NaMgF3 (sodium magnesium fluoride) [Pnma, orthorhombic], (001) surface plane, 8.0 Å thick | DFT-r2SCAN | VBM depth below vacuum: 8.40 eV
Al4GeO8 [C2/m], (001) surface, 7.6 Å film | HSE06@PBE | VBM depth below vacuum: 7.93 eV
wurtzite mercury selenide, (11-20) surface plane, 8.9 Å thick | DFT-r2SCAN | VBM depth below vacuum: 5.66 eV; vs experimental value: HgSe (F-43m): ionisation energy 5.8 eV (photoelectric threshold)
YCoO3 (yttrium cobaltite) [R-3c, rhombohedral], (11-20) surface plane, 7.9 Å thick | DFT (LDA) | VBM depth below vacuum: 5.46 eV
Sn2S3Se [Imm2], (110) surface, 10.5 Å film | PBE+D3(BJ) | VBM depth below vacuum: 5.83 eV
InTe (indium monotelluride) [P6_3/mmc, hexagonal], two-dimensional (2D) nanosheet, 2 monolayers | DFT-HSE06 | VBM depth below vacuum: 5.40 eV
sodium beryllium oxide (Na2Be2O3) [P2_1/c, monoclinic], (001) surface plane, 12.3 Å thick | HSE06@PBE | VBM depth below vacuum: 5.96 eV
ordered Sn0.5Ge0.5Te [Cm, monoclinic], (010) surface plane, 6.4 Å thick | DFT-PBEsol | VBM depth below vacuum: 4.52 eV